DFT results

cubic BaAgAlH6 (1 1 0) surface (space group F-43m), 10.8 Å thick film by DFT (PBEsol) => distance between the film's outermost nuclei 10.53 Å, shortest distance between two atoms 1.652 Å